First-principles data

NbBSe (space group R-3m), 2D sheet, 2 layers thick
functional: MS-PBEl
density of states within about 0.2 eV of the Fermi level: 0.223 states/eV per atom

Ca6O5F (space group C2/m), (010) slab, 15.2 Å thick
functional: DFT (r2SCAN)
mean distance to the nearest neighbour: 2.296 Å
distance between the film's outermost nuclei: 14.31 Å
shortest distance between two atoms: 2.170 Å